First-principles data

W-site Nb next to a Se-site P in an unsupported 2H-WSe$_{2}$ monolayer / DFT-HSE06 (remark: depends on the cell's size; not checked against measurements) / formation energy when neutral (from bcc Nb, black P, bcc W and solid Se) 0.74 eV